We ran r2SCAN on IrCo4Pt in P-3m1 and found that its C13 is 131.9 GPa, its C33 is 411.7 GPa, its C44 is 89.44 GPa, its maximum site-projected spin moment is 2.043 Bohr magnetons, its Poisson's ratio (Voigt–Reuss–Hill average) is 0.292 and its longitudinal acoustic velocity (polycrystalline average) is 5.324 km s⁻¹.
When Zr2AuAg in P4/mmm, No. 123 is calculated with PBEsol, the C13 is 122.7 GPa, the C33 is 183.7 GPa, the C44 is 75.10 GPa, the Poisson's ratio (Voigt–Reuss–Hill average) is 0.369, the longitudinal acoustic velocity (polycrystalline average) is 4.042 km s⁻¹ and the shear sound speed (polycrystalline) is 1.844 km s⁻¹.
When BaAgZn2 in R3m is calculated with PBEsol, the C13 is 20.90 GPa, the C33 is 62.51 GPa, the C44 is 6.69 GPa, the Poisson's ratio (Voigt–Reuss–Hill average) is 0.339, the longitudinal acoustic velocity (polycrystalline average) is 3.158 km s⁻¹ and the shear sound speed (polycrystalline) is 1.558 km s⁻¹.
When Sb4S3SeTe2 in R3m, No. 160 is calculated with r2SCAN+D3(BJ), the C13 is 19.53 GPa, the C33 is 37.55 GPa, the C44 is 19.87 GPa and the Poisson's ratio (Voigt–Reuss–Hill average) is 0.261.
When Li2BaSrSb2 in P-3m1, No. 164 is calculated with PBEsol, the C13 is 22.03 GPa, the C33 is 43.14 GPa, the C44 is 29.96 GPa, the Poisson's ratio (Voigt–Reuss–Hill average) is 0.192, the longitudinal acoustic velocity (polycrystalline average) is 3.865 km s⁻¹ and the shear sound speed (polycrystalline) is 2.386 km s⁻¹.
When Fe5Ir in P4/mmm, No. 123 is calculated with PBEsol, the C13 is 182.9 GPa, the C33 is 306.2 GPa, the C44 is 155.0 GPa, the maximum site-projected spin moment is 2.287 Bohr magnetons, the Poisson's ratio (Voigt–Reuss–Hill average) is 0.284 and the longitudinal acoustic velocity (polycrystalline average) is 5.508 km s⁻¹.
When TiRh2Al in I4/mmm is calculated with PBEsol, the C13 is 173.8 GPa, the C33 is 296.4 GPa, the C44 is 110.0 GPa, the Poisson's ratio (Voigt–Reuss–Hill average) is 0.303, the longitudinal acoustic velocity (polycrystalline average) is 6.420 km s⁻¹ and the shear sound speed (polycrystalline) is 3.415 km s⁻¹.
We ran r2SCAN on CoNi5 in P-6m2 and found that its C13 is 122.5 GPa, its C33 is 388.6 GPa, its C44 is 71.42 GPa, its maximum site-projected spin moment is 1.984 Bohr magnetons, its Poisson's ratio (Voigt–Reuss–Hill average) is 0.307 and its longitudinal acoustic velocity (polycrystalline average) is 6.139 km s⁻¹.
We ran PBEsol on SrBeSbH in P3m1, No. 156 and found that its C13 is 24.68 GPa, its C33 is 79.00 GPa, its C44 is 42.72 GPa, its Poisson's ratio (Voigt–Reuss–Hill average) is 0.183, its longitudinal acoustic velocity (polycrystalline average) is 4.716 km s⁻¹ and its shear sound speed (polycrystalline) is 2.938 km s⁻¹.
When SrZrPt2 in P4/mmm, No. 123 is calculated with PBEsol, the C13 is 61.46 GPa, the C33 is 161.7 GPa, the C44 is 31.28 GPa, the Poisson's ratio (Voigt–Reuss–Hill average) is 0.328, the longitudinal acoustic velocity (polycrystalline average) is 3.654 km s⁻¹ and the shear sound speed (polycrystalline) is 1.849 km s⁻¹.
We ran PBEsol on Co2Ni3 in R-3m, No. 166 and found that its C13 is 121.3 GPa, its C33 is 453.2 GPa, its C44 is 103.1 GPa, its maximum site-projected spin moment is 1.699 Bohr magnetons, its Poisson's ratio (Voigt–Reuss–Hill average) is 0.282 and its longitudinal acoustic velocity (polycrystalline average) is 6.476 km s⁻¹.
We ran PBEsol on Al2SiSe in I-42d, No. 122 and found that its C13 is 47.82 GPa, its C33 is 95.08 GPa, its C44 is 39.61 GPa, its Poisson's ratio (Voigt–Reuss–Hill average) is 0.288, its longitudinal acoustic velocity (polycrystalline average) is 6.043 km s⁻¹ and its shear sound speed (polycrystalline) is 3.300 km s⁻¹.
When MnAg3Se4 in I-42m, No. 121 is calculated with PBEsol, the C13 is 57.14 GPa, the C33 is 60.38 GPa, the C44 is 6.67 GPa, the maximum site-projected spin moment is 2.375 Bohr magnetons, the Poisson's ratio (Voigt–Reuss–Hill average) is 0.449 and the longitudinal acoustic velocity (polycrystalline average) is 3.379 km s⁻¹.
When MgCoSn in P4/nmm, No. 129 is calculated with PBEsol, the C13 is 60.08 GPa, the C33 is 138.6 GPa, the C44 is 8.95 GPa, the maximum site-projected spin moment is 0.143 Bohr magnetons and the Poisson's ratio (Voigt–Reuss–Hill average) is 0.356.
We ran rVV10 on CaMgSbI in R-3m, No. 166 and found that its C13 is 13.01 GPa, its C33 is 33.12 GPa, its C44 is 10.61 GPa and its Poisson's ratio (Voigt–Reuss–Hill average) is 0.269.
We ran r2SCAN on MnCo5Zn2 in I4/mmm and found that its C13 is 135.1 GPa, its C33 is 193.9 GPa, its C44 is 134.1 GPa, its maximum site-projected spin moment is 3.153 Bohr magnetons, its Poisson's ratio (Voigt–Reuss–Hill average) is 0.277 and its longitudinal acoustic velocity (polycrystalline average) is 5.614 km s⁻¹.
We ran PBEsol on Mg2Ge3O8 in P63mc, No. 186 and found that its C13 is 85.03 GPa, its C33 is 190.1 GPa, its C44 is 49.96 GPa and its Poisson's ratio (Voigt–Reuss–Hill average) is 0.296.
When BaGe7P12 in R-3 is calculated with PBEsol, the C13 is 18.67 GPa, the C33 is 86.40 GPa, the C44 is 28.59 GPa and the Poisson's ratio (Voigt–Reuss–Hill average) is 0.198.
We ran LDA on NiCu2Al in I-4m2, No. 119 and found that its C13 is 176.4 GPa, its C33 is 225.5 GPa, its C44 is 122.9 GPa, its Poisson's ratio (Voigt–Reuss–Hill average) is 0.341, its longitudinal acoustic velocity (polycrystalline average) is 5.934 km s⁻¹ and its shear sound speed (polycrystalline) is 2.914 km s⁻¹.
When Na2CdSTe in P3m1, No. 156 is calculated with PBEsol, the C13 is 16.24 GPa, the C33 is 33.68 GPa, the C44 is 14.37 GPa, the Poisson's ratio (Voigt–Reuss–Hill average) is 0.287, the longitudinal acoustic velocity (polycrystalline average) is 3.374 km s⁻¹ and the shear sound speed (polycrystalline) is 1.845 km s⁻¹.
When FeNi6 in R-3 is calculated with PBEsol, the C13 is 124.9 GPa, the C33 is 429.7 GPa, the C44 is 92.76 GPa, the maximum site-projected spin moment is 2.750 Bohr magnetons, the Poisson's ratio (Voigt–Reuss–Hill average) is 0.297 and the longitudinal acoustic velocity (polycrystalline average) is 6.321 km s⁻¹.
When Hf2PtS4Se2 in P3m1 is calculated with BEEF-vdW, the C13 is 5.80 GPa, the C33 is 17.46 GPa, the C44 is 3.85 GPa and the Poisson's ratio (Voigt–Reuss–Hill average) is 0.239.
We ran PBEsol on YScAuAg in P4mm, No. 99 and found that its C13 is 76.35 GPa, its C33 is 136.0 GPa, its C44 is 39.70 GPa, its Poisson's ratio (Voigt–Reuss–Hill average) is 0.329, its longitudinal acoustic velocity (polycrystalline average) is 4.025 km s⁻¹ and its shear sound speed (polycrystalline) is 2.033 km s⁻¹.
In experiments on MnCo2Ge (Fm-3m), the ordered moment is 3.61 μB (for Mn, spin moment, neutron scattering). When MnCo2Ge in I4/mmm, No. 139 is calculated with r2SCAN, the C13 is 164.8 GPa, the C33 is 305.3 GPa, the C44 is 144.2 GPa, the maximum site-projected spin moment is 3.243 Bohr magnetons, the Poisson's ratio (Voigt–Reuss–Hill average) is 0.282 and the longitudinal acoustic velocity (polycrystalline average) is 6.325 km s⁻¹.
When RbIn4I5 in I4/m, No. 87 is calculated with PBEsol, the C13 is 3.34 GPa, the C33 is 42.27 GPa, the C44 is 1.89 GPa and the Poisson's ratio (Voigt–Reuss–Hill average) is 0.335.
When MgCd2Zn2Se5 in R3m, No. 160 is calculated with PBEsol, the C13 is 37.22 GPa, the C33 is 95.78 GPa, the C44 is 15.45 GPa, the Poisson's ratio (Voigt–Reuss–Hill average) is 0.347, the longitudinal acoustic velocity (polycrystalline average) is 3.959 km s⁻¹ and the shear sound speed (polycrystalline) is 1.915 km s⁻¹.
We ran PBEsol on EuRu2Si2 in I4/mmm, No. 139 and found that its C13 is 81.89 GPa, its C33 is 174.0 GPa, its C44 is 71.86 GPa, its maximum site-projected spin moment is 6.661 Bohr magnetons, its Poisson's ratio (Voigt–Reuss–Hill average) is 0.260 and its longitudinal acoustic velocity (polycrystalline average) is 5.286 km s⁻¹.
When GaAlB2N4 in P3m1 is calculated with PBEsol, the C13 is 99.35 GPa, the C33 is 698.4 GPa, the C44 is 111.0 GPa, the Poisson's ratio (Voigt–Reuss–Hill average) is 0.264 and the Vickers hardness (empirical model) is 21.33 GPa.
We ran optB88-vdW on TaPd2 in I4/mmm, No. 139 and found that its C13 is 149.6 GPa, its C33 is 353.2 GPa, its C44 is 78.85 GPa and its Poisson's ratio (Voigt–Reuss–Hill average) is 0.396.
When Cd8SeTe7 in R3m, No. 160 is calculated with PBEsol, the C13 is 28.98 GPa, the C33 is 68.94 GPa, the C44 is 12.33 GPa and the Poisson's ratio (Voigt–Reuss–Hill average) is 0.349.
When Cd4ZnTe5 in I-4, No. 82 is calculated with PBEsol, the C13 is 36.55 GPa, the C33 is 56.12 GPa, the C44 is 21.79 GPa, the Poisson's ratio (Voigt–Reuss–Hill average) is 0.337, the longitudinal acoustic velocity (polycrystalline average) is 3.309 km s⁻¹ and the shear sound speed (polycrystalline) is 1.641 km s⁻¹.
We ran LDA on KHI2 in I4/mcm, No. 140 and found that its C13 is 10.17 GPa, its C33 is 17.31 GPa, its C44 is 3.65 GPa, its Poisson's ratio (Voigt–Reuss–Hill average) is 0.319, its longitudinal acoustic velocity (polycrystalline average) is 2.522 km s⁻¹ and its shear sound speed (polycrystalline) is 1.300 km s⁻¹.